{"compound": "tetragonal YPd7Ga2", "space_group": "I4/mmm", "method": "r2SCAN", "average imaginary part of the interband relative permittivity (800–2500 nm)": 33}